We ran VASP (PBE, initial state) on the H₃C–Si–Si–OCH₃ surface dimer and found that its Si 2p core-level shift of the right atom is 0.59 eV.

We ran DFT-r2SCAN on RaBaO₂ (P4/mmm) and found that its net spin moment is 0.00 μB per atom.

We ran DFT-r2SCAN on the (112) surface of PmRhAs (I41md) and found that its specific surface energy is 1.10 J m⁻².

When Tl5Se2Br (I4/mcm) is calculated with HSE06+D3, the average volume per atom is 29.0 Å3/atom.